{"compound": "CsTlTaSI₅", "space_group": "Imm2", "method": "DFT-PBEsol", "remark": "doubtful: the cell and its end members may not have kept one structure", "energy of mixing from Cs2TaSI5 and Tl2TaSI5 in the I4mm structure [meV/atom]": 2.306}